Task: estimate the PBEsol result for a 5-atom Mo cluster on clean beta-phase Si3N4(0001) (unreacted on the surface) (remark: the same calculation in r2SCAN+rVV10 missed its lab check; an atom lies within the surface; the surface is metastable, as it has a lower form; the flat form isn't level).
Answer: energy of the heaped or upright form less the flat-lying form -0.64 eV

Q: What does HSE06-D3(BJ)//r2SCAN+rVV10 give for the reaction C-H* + RuO4 → C-(RuO4·H)* at a full inhibitor layer of butyl(dimethylamino)dimethylsilane (bound by SiMe2(nBu)(NMe2) + H* → SiC6H15* + C2H7N; 0.7 per nm²) on methylated amorphous SiO2 with 2.8 × 10¹⁴ Si-CH3/cm² and 1.4 × 10¹⁴ OH/cm² (SiOCH model) (simulation cell cross-section 1.45 nm²) (remark: not checked against measurements; one patch of a glass that a learned potential made; the slab may have a lower form)?
A: The transition-state energy relative to the separated reactants is 0.80 eV, the transition-state energy relative to the adsorbed state is 1.31 eV, the inhibitor-induced shift in transition-state energy (inhibited minus uninhibited surface, each at its best site) is 0.20 eV and the reaction energy from the separated reactants to the adsorbed products is -1.56 eV.

Task: estimate the RPBE result for an O vacancy near the interface of HfO2/SiO2 on Si0.5Ge0.5(001) strained to Si (0.3 Å into the Si0.5Ge0.5 from interface 1, the upper (001) face of Si0.5Ge0.5 against SiO2, total charge 0, reaction: Si-Si + H2 → Si-H + H-Si) (remark: one path at one site in one model; not checked against measurements).
Answer: E_TS − E_IS 2.43 eV, reverse barrier 1.39 eV and energy of reaction (final minus initial state) 1.04 eV

Q: What does r2SCAN on HSE06 geometries give for the vacancy complexed with antimony at a substitutional site (V_{Si}–Sb_{Si}) in diamond cubic Si (charge -2, spin 1/2, about D3d symmetry, nucleus: Si with 4 Si at 2.34 to 2.37 Å, 2.34 Å from the atom with the most spin, mean of 12 alike) (remark: probably depends on the cell's size; sensitive to the k-mesh)?
A: The site spin magnetisation (Voronoi-cell integration) is 0.003 electrons.

Q: What does rev-vdW-DF2 give for Ni(tmeda)Cl2 adsorbed on Al/Ni-terminated NiAl(110) precovered with 12.2 Al per nm² (1.64 nm² cell, tmeda: tetramethylethylenediamine) (remark: an adsorbed state may be short-lived; it may split as it lands)?
A: The nearest-neighbour Cl_ads–Al_surf distance is 2.29 angstrom, the maximum Ni–N bond distance in the adsorbate is 2.13 angstrom, the d_C–N of the adsorbed species is 1.48 angstrom, the d_C–C of the adsorbed species is 1.51 angstrom and the maximum Ni–Cl bond distance in the adsorbate is 2.37 angstrom.

Q: What does transition-state theory on rev-vdW-DF2//r2SCAN+rVV10 give for the reaction MoO2Cl2 → MoO2Cl* + Cl* at a full inhibitor layer of hexamethyldisilazane (bound by SiMe3(NHSiMe3) → Si2C6H18N* + ½ H2; 1.7 per nm²), less one molecule per cell, on pristine TiN(100) (1.78 nm² slab cell, gas phase at 10 Pa) (remark: not checked against measurements; its electronic state is in doubt; the product can fall back, so it assumes a further step that takes 1 s; with estimated vibrations)?
A: The log10 of the site-normalised net rate (s⁻¹) at 250 °C, parallel reactions not considered is -4.0, the log10 of the site-normalised net rate (s⁻¹) at 400 °C, parallel reactions not considered is -2.9 and the log10 of the site-normalised net rate (s⁻¹) at 550 °C, parallel reactions not considered is -2.2.

Task: estimate the harmonic transition-state theory on optB88-vdW//rev-vdW-DF2 result for cyclo[CH2CH2CH2CH2CH2]* → cyclo[CH2CH2CH2CH2CH]* + H* on Rh(111) (remark: the same calculation in rev-vdW-DF2 missed its lab check on barriers).
Answer: log10 of the forward rate coefficient in s⁻¹ at 200 °C 6.2, log10 of the forward rate coefficient in s⁻¹ at 300 °C 7.3, log10 of the forward rate coefficient in s⁻¹ at 400 °C 8.1, log₁₀(k_−1/s⁻¹), reverse step, per site with θ = 1 for each reacting adsorbate, T = 300 °C 7.5 and base-10 logarithm of the reactive sticking coefficient at 300 °C -2.5

Task: estimate the HSE06 ΔSCF on r2SCAN+rVV10 geometries result for a surface Zr atom (bonded to 7 O; 1.6 Å below the adsorbate-free surface's top heavy atom) beside reacted HCOOH (split into CHO2 (on Zr) and H (on O)) on hydroxylated monoclinic ZrO2(-111), with 4.5 bridging OH per nm² (coverage 0.75 per nm²) (remark: its lab check passed, but had no case like this; other products may be lower; less sure for a transition metal in a compound).
Answer: Zr 3d5/2 chemical shift referenced to the substrate's own Zr 3d5/2 line -0.23 eV

Task: estimate the r2SCAN-D4//ωB97X-D3(BJ) result for the gas-phase EI fragmentation NbF3 + e⁻ → [NbF2]⁺ + F + 2e⁻ (remark: not checked against measurements; a ground state's spin is unsure).
Answer: reaction threshold energy from thermochemistry at 0 K 14.03 eV

Q: What does r²SCAN give for an N vacancy with added F near the interface of pseudomorphic Al0.25Ga0.75N on GaN(0001) (Ga-face GaN(0001)/Al0.25Ga0.75N, interface no. 1, 1.6 Å on the GaN side) (remark: one site in one model; the same calculation in HSE06 missed its lab check)?
A: The +2/0 trap level above the GaN valence band edge is 2.09 eV.

Q: What does HISS give for interstitial-type H defect near the boundary of non-crystalline Al2O3 on non-crystalline In3GaZn2O8 (site in a-In3GaZn2O8 at 5.3 Å from interface no. 1, bound to 1 O in the +1 state and to 1 In plus 1 Zn in the -1 state, Fermi energy at the a-In3GaZn2O8 valence band edge, vs. H2 molecules) (remark: one site in one model; not checked against measurements)?
A: The formation energy for a defect charge of +1 is -4.12 eV and the formation energy for a defect charge of -1 is 4.07 eV.

Task: estimate the rev-vdW-DF2 result for Ta(N(CH3)2)(NH3) adsorbed on N-terminated ε-TaN(10-11).
Answer: net atoms-in-molecules (AIM) charge of the adsorbate 0.99 e, adsorption-induced work function change at a coverage of one adsorbate per 1.12 nm² -1.34 eV and highest harmonic wavenumber of the adsorbate 3437 1/cm